compound; space group; method; result
In2F3; P-1; r²SCAN + spin-orbit coupling; "spin splitting of the valence band 0.00 meV; linear spin-splitting coefficient for holes 0.00 eV Å; spin splitting Δ_CB 0.00 meV; spin-splitting coefficient α_CB 0.00 eV Å"
C10H9NO6; P-1; DFT-r2SCAN; band gap E_g neglecting spin-orbit coupling (r2SCAN) 3.20 eV
Na2LiNpCl8; P2/m; r²SCAN+rVV10; magnetization 0.075 T
K2RuOF4; Pbam; DFT-r2SCAN; "n(F 2p) per atom summed over filled states 5.6; centroid of the occupied F 2p PDOS (E_VBM = 0) -4.40 eV"
KCaPSe4; P21/m; r²SCAN+rVV10; "hole effective mass along [010] 0.49 m_0; hole effective mass m_h* at 2° from [001] 2.5 m_0; hole effective mass at 2° from the a* axis 6.9 m_0"
Y12Fe6Bi; Im-3; DFT-r2SCAN; "site-projected magnetic moment of Y -0.14 μ_B; site-projected magnetic moment of Fe 2.21 μ_B"
Cu6AsSe2; C2/c; DFT-r2SCAN; density of states at the Fermi energy 0.43 per eV per atom
CrPd2Si3; Pmc2_1; DFT-r2SCAN; "elastic modulus c11 227 GPa; elastic modulus c12 145 GPa; elastic modulus c13 137 GPa; elastic modulus c22 311 GPa; elastic modulus c23 86.2 GPa; elastic modulus c33 327 GPa"
PbHg2CdF8; I-4m2; r²SCAN shifted to the HSE06 gap; "zero-frequency electronic refractive index 1.78; high-frequency dielectric constant ε_∞ 3.18; n(589 nm) 1.83; long-wavelength refractive-index anisotropy 0.004; Δn at 589 nm 0.005; Abbe coefficient 23"
ScZnAl2; P4/mmm; DFT-r2SCAN; density of states at the Fermi energy 0.29 per eV per atom
KOsONBr5; P-1; r²SCAN+rVV10; ΔE_f -0.7 eV per atom
SrNiRhCu; R3m; DFT-r2SCAN; "ε_1 at 633 nm -3.4; imaginary permittivity ε″ at 633 nm 19"